First-principles data

Formula; Symmetry; Functional; Result
V3Cr2; I4/mmm; PBEsol; theoretical energy gap 0.0 eV
NbAuSe2; P63/mmc; r²SCAN; "unit cell dimension a 3.486 angstrom; unit cell dimension c 16.28 angstrom; crystallographic density Dx 8.681 g/cm³; mean NN distance 2.478 angstrom; shortest interatomic contact 2.441 angstrom"